r2SCAN+rVV10 predicts that Cs6Li5AlAs2Te2S2 in Pccm has a mass density of 4.14 g/cc, a decomposition energy ΔE$_{d}$ (compound minus competing phases) of 50 meV/atom and an atomisation energy per atom of 3.02 eV atom⁻¹.
r2SCAN+rVV10 predicts that the PaOBr$_{3}$(001) surface in C2/m, #12 has a γ$_{surf}$ of 0.11 J/m2.
r2SCAN gives Nb$_{4}$Ag$_{3}$O$_{12}$ in R-3, #148 a heat of formation of -2.14 eV atom⁻¹.
In the lab, NdOCl (P4/nmm) shows a formation enthalpy of -241.7 kcal/mol (298 K). r2SCAN0 gives NdOCl in P4/nmm a heat of formation of -3.48 eV atom⁻¹.
r2SCAN gives TlGa15As16 in I-43m a mass density of 5.49 g/cc, a decomposition energy ΔE$_{d}$ (compound minus competing phases) of 12 meV/atom and an atomisation energy per atom of 3.25 eV atom⁻¹.
r2SCAN+rVV10 predicts that VCu$_{2}$AgTe$_{4}$ in P-42m, #111 has a G-modulus of 16 GPa and a tensile modulus of 41 GPa.
r2SCAN+rVV10 predicts that the CuGe$_{6}$Te$_{7}$(0001) surface in R-3, #148 has a γ$_{surf}$ of 0.16 J/m2.
HSEsol gives ZrCuNS in R-3m, #166 a calculated energy gap of 0.51 eV.
r2SCAN+U gives Ba2LaFe2O6F in P4/nmm a volume per atom of 14.2 A^3/atom.
r2SCAN gives RuFe$_{23}$TeS$_{47}$ in Pm, #6 a magnetic moment of 0.00 μ_B/atom.
r2SCAN predicts that Ga$_{4}$IrRa in Pmma, #51 has a compression modulus of 60 GPa.
r2SCAN gives Nb$_{8}$Sr$_{3}$CsO$_{16}$ in P-1, #2 a volume per atom of 14.1 A^3/atom.
r2SCAN predicts that SrCaSn6 in R-3m has a heat of formation of -0.36 eV atom⁻¹.
r2SCAN gives RhPd2As6 in Pbca a calculated energy gap of 0.00 eV.
HSE06 predicts that BaBON in R-3c, #167 has a heat of formation of -1.94 eV atom⁻¹.
PBEsol gives pyrochlore Ru$_{2}$Tl$_{2}$O$_{7}$ (remark: the magnetic order is undecided) a site magnetic moment (max.) of 0.63 Bohr magnetons, a μ$_{0M}$ of 0.00 T, a modulus of the electron spin polarization P(E$_{F}$) of 0.00 % and an E(lowest non-FM order) − E(FM) of -3 meV per magnetic atom.
r2SCAN+U gives NiFeAs4O8 in P-4b2 a calculated direct band gap of 2.13 eV and a calculated band gap including spin-orbit coupling of 2.13 eV.
DFT (HSE06) gives spinel MnFe2O4 in Fd-3m (start: HSE06) a bandgap of the HSE06 calculation used as input to G0W0 of 1.62 eV.
r2SCAN gives OsFeTiSi in F-43m, #216 a mass density of 10.66 g/cc and an atomisation energy per atom of 6.13 eV atom⁻¹.
r2SCAN gives HfNiCu2 in Pmmn a root mean square Fermi velocity of 4.11 10⁵ m/s, an a-axis plasma energy ħω_p of 5.05 eV, an ω$_{p}$ (E ∥ b) of 3.53 eV and a plasma energy along the c direction of 3.43 eV.
r2SCAN predicts that Zr2CuSb3 in P-4m2 has a heat of formation of -0.53 eV atom⁻¹.
r2SCAN gives Zr$_{2}$Cu$_{3}$N$_{2}$S$_{3}$ in R3m, #160 a magnetic moment of 0.00 μ_B/atom.
r2SCAN with spin-orbit coupling predicts that GaSrSbO in R3m, #160 has a Rashba character of the spin texture around the conduction band minimum in r²SCAN of 45 %, a single-axis share of the spin texture at the conduction band minimum in r²SCAN of 95 %, an overall uniaxial spin fraction at the conduction band minimum in r²SCAN of 78 % and a valley splitting at the valence band maximum (r2SCAN) of 0.000 meV.
HSE06 gives Sr$_{9}$Tl$_{5}$NaO$_{12}$ in P31m, #157 a calculated energy gap of 2.48 eV.